First-principles data

| compound | space group | theory | result |
|---|---|---|---|
| olivine-type Mg2GeSe4 | - | Boltzmann equation in r2SCAN+rVV10 | Wigner coherence term as a fraction of the total lattice thermal conductivity at 300 K (r2SCAN, Boltzmann transport) 7.47 %; ratio of maximum to minimum directional lattice thermal conductivity at 300 K from the Boltzmann transport equation with the r2SCAN functional 1.87; κ_lat along the lowest-conductivity axis (T = 300 K, BTE, r²SCAN) 2.21 W m-1 K-1; average frequency-normalised phonon linewidth at 300 K (Boltzmann transport, r2SCAN) 2.18 %; directionally averaged lattice thermal conductivity κ_L at 300 K from the r2SCAN phonon BTE 3.16 W m-1 K-1 |
| ZnCN2 (zinc cyanamide) | I-42d | Boltzmann equation in r2SCAN | Wigner coherence term as a fraction of the total lattice thermal conductivity at 300 K (r2SCAN, Boltzmann transport) 7.00 %; ratio of maximum to minimum directional lattice thermal conductivity at 300 K from the Boltzmann transport equation with the r2SCAN functional 1.20; κ_lat along the lowest-conductivity axis (T = 300 K, BTE, r²SCAN) 5.95 W m-1 K-1; average frequency-normalised phonon linewidth at 300 K (Boltzmann transport, r2SCAN) 2.40 %; isotropic average of the lattice thermal conductivity at 300 K at the r2SCAN level 6.3 W m-1 K-1 |
| MgZn3Se4 | I-42m | Boltzmann equation in r2SCAN+rVV10 | Wigner coherence term as a fraction of the total lattice thermal conductivity at 300 K (r2SCAN, Boltzmann transport) 1.02 %; ratio of maximum to minimum directional lattice thermal conductivity at 300 K from the Boltzmann transport equation with the r2SCAN functional 1.01; κ_lat along the lowest-conductivity axis (T = 300 K, BTE, r²SCAN) 13.00 W m-1 K-1; mean phonon Γ/ω (r2SCAN+vdW, 300 K) 0.9 %; directionally averaged lattice thermal conductivity κ_L at 300 K from the r2SCAN phonon BTE 13.06 W m-1 K-1 |
| Mg2Cd3Se5 | I-4m2 | Boltzmann equation in r2SCAN+rVV10 | Wigner coherence term as a fraction of the total lattice thermal conductivity at 300 K (r2SCAN, Boltzmann transport) 2.23 %; ratio of maximum to minimum directional lattice thermal conductivity at 300 K from the Boltzmann transport equation with the r2SCAN functional 1.36; κ_lat along the lowest-conductivity axis (T = 300 K, BTE, r²SCAN) 3.85 W m-1 K-1; average frequency-normalised phonon linewidth at 300 K (Boltzmann transport, r2SCAN) 1.50 %; direction-averaged lattice thermal conductivity κ_L at 300 K from dispersion-corrected r2SCAN 4.8 W m-1 K-1 |
| HgCdTeSe | R3m | Boltzmann equation in r2SCAN+rVV10 | Wigner coherence term as a fraction of the total lattice thermal conductivity at 300 K (r2SCAN, Boltzmann transport) 8.32 %; average frequency-normalised phonon linewidth at 300 K (Boltzmann transport, r2SCAN) 7.67 % |
| MgCdZn2S4 | I-42m | Boltzmann equation in r2SCAN+rVV10 | Wigner coherence term as a fraction of the total lattice thermal conductivity at 300 K (r2SCAN, Boltzmann transport) 1.08 %; ratio of maximum to minimum directional lattice thermal conductivity at 300 K from the Boltzmann transport equation with the r2SCAN functional 1.17; smallest principal value of the lattice thermal conductivity tensor at 300 K from r²SCAN with van der Waals interactions 9.66 W m-1 K-1; average frequency-normalised phonon linewidth at 300 K (Boltzmann transport, r2SCAN) 1.31 %; directionally averaged lattice thermal conductivity κ_L at 300 K from the r2SCAN phonon BTE 10.76 W m-1 K-1 |
| Zn3InGaO6 | R3m | Boltzmann equation in r2SCAN | Wigner coherence term as a fraction of the total lattice thermal conductivity at 300 K (r2SCAN, Boltzmann transport) 1.00 %; ratio of maximum to minimum directional lattice thermal conductivity at 300 K from the Boltzmann transport equation with the r2SCAN functional 1.94; κ_lat along the lowest-conductivity axis (T = 300 K, BTE, r²SCAN) 14.35 W m-1 K-1; average frequency-normalised phonon linewidth at 300 K (Boltzmann transport, r2SCAN) 1.20 %; directionally averaged lattice thermal conductivity κ_L at 300 K from the r2SCAN phonon BTE 23.37 W m-1 K-1; r²SCAN κ_l,avg at T = 300 K and grain size d = 20 nm 5.77 W m-1 K-1 |
| Li2VF4 | Imma | Boltzmann equation in r2SCAN | Wigner coherence term as a fraction of the total lattice thermal conductivity at 300 K (r2SCAN, Boltzmann transport) 10.19 %; average frequency-normalised phonon linewidth at 300 K (Boltzmann transport, r2SCAN) 4.43 % |